Simulation summary

HSE06@PBE predicts that KBiF6 in P42/mcm (at 8 GPa) has a calculated E_g of 5.27 eV.
r²SCAN gives the V-W compound VW₃ in Cmmm (biaxially strained by +2.4% in the (010) plane, cell otherwise fixed) a calculated E_g of 0.00 eV.